DFT results

compound  symmetry  case  theory  remark  result  experiment
monoclinic HfZr2NbZn8  Cm  neutral zirconium monovacancy (VZr) (next to 1 Hf, 12 Zn and 3 Zr), supercell of 36 atoms  r2SCAN+rVV10  -  average DOS within approximately ±0.4 eV of the Fermi level 0.754 states/eV per atom  -
CaRuP  P4/nmm  -  DFT (PBEsol)  -  formation energy -0.88 eV atom⁻¹  -
MgZnS2  P-4m2  In substituting for Zn, 1 in 8  hybrid DFT (HSE06)  -  calculated maximum gap around the Fermi energy 2.544 eV; calculated E_gap (HOMO-LUMO) 0.371 eV; cell spin magnetic moment 0.996 μ_B; largest atomic spin magnetic moment 0.303 μ_B  -
rock-salt hafnium nitride  -  -  HISS  -  calculated energy gap 0.00 eV  band gap 0 eV (a metal, no gap)
MgHf2Ir3  P4/mmm  -  r2SCAN+SOC  doubtful: it includes the strain energy of another functional's geometry  formation energy -0.87 eV atom⁻¹  -
CsRb4I5  R-3m  -  hybrid DFT (HSE06)  -  lattice parameter a 5.314 Å; c lattice constant 65.19 Å; ρ_calc 3.466 g/cm^3; ⟨d_NN⟩ 3.746 Å; separation of the closest pair of atoms 3.732 Å  -
La3MnInS7  P63  -  DFT (PBEsol)  not the ground state  bulk modulus B 54 GPa  -
monoclinic TiTaO4  P2/c  -  DFT (r2SCAN)  -  volume 11.2 Å³ per atom  -
ε1-Cu3Ge  Pmmn  (100) surface, 8.3 Å film  DFT (PBEsol)  -  average DOS within approximately ±0.2 eV of the Fermi level 0.266 states/eV per atom  -
orthorhombic Ag7Al3  Pmm2  (110) slab, t_film = 7.1 Å  DFT (LDA)  doubtful  average DOS within approximately ±0.2 eV of the Fermi level 0.410 states/eV per atom  -
rhombohedral Au7In6Sn2  R3  germanium incorporated on the tin sublattice (GeSn) (10-fold site), substitution level 1/4  PET-OMAD-S (machine-learned potential)  -  energy of substitution 0.16 eV  -
rhombohedral Co4ZnGa3  R-3m  (11-20) slab, t_film = 10.0 Å  HISS  doubtful: it includes the strain energy of another functional's geometry  surface energy 2.23 J/m2  -